DFT results

[r2SCAN+rVV10] clean (111) surface of copper, reaction Hf(MeCp)2Me(OMe) → Hf(MeCp)2(OMe)* + Me* (Hf(MeCp)2Me(OMe) = methoxo(methyl)bis(methylcyclopentadienyl)hafnium) at a full inhibitor layer of acetylacetone (enol) (bound by Hacac → C5H7O2* + ½ H2; 2.7 per nm²), less one molecule per cell,, 1.48 nm² supercell (remark: not checked against measurements; a lower path may exist; from a constrained structure, not a true saddle; the inhibitors move aside, over an unknown barrier): apparent barrier (transition state vs. separated reactants) = 0.24 eV, activation barrier from the adsorbed state = 1.43 eV, change in transition-state energy due to the inhibitor (inhibited − uninhibited, most favorable site on each) = 0.87 eV
[r2SCAN-D4/SMD//B3LYP-D4] reaction SiH(OSiH3)2-SiH3 + HF2⁻ (Si-Si cleavage, aqueous, Si native oxide cluster model), associative attack at 1 molar etchant, with 3 more water molecules included explicitly (remark: this method missed its lab check; no saddle was found, so a constrained structure stands in for it): ΔG‡(TS1) vs. separated reactants (Si–F formation + H transfer, 25 °C) = 46.7 kJ mol⁻¹, relative Gibbs energy of TS2 (Si-Si cleavage, 25 °C, separated reactants = 0) = 59.5 kJ mol⁻¹